Calculations on Ru interstitial in a-Si2N2O (charge -1, Fermi level at the gap centre, ⟨lowest-energy site⟩ averaged over the simulation cells) with DFT-r2SCAN (remark: not checked against measurements; a learned potential made the glass; the guest binds to a flaw of the glass in some cells; the glass settled further in some cells) yield a solution energy referenced to bulk Ru of 2.50 eV and a solution energy relative to a free Ru atom of -3.77 eV.